Crystal  Symmetry  Case  Method  Remark  DOS within ~0.2 eV of E_F [states/eV per atom]
Au₃Sn₂Sb₂(1 1 0)  C2/m  film thickness 4.0 Å  GGA-PBEsol  doubtful  0.492
Ti₂V₃C₄(0 0 1)  C2/m  film thickness 6.3 Å  r²SCAN  -  0.688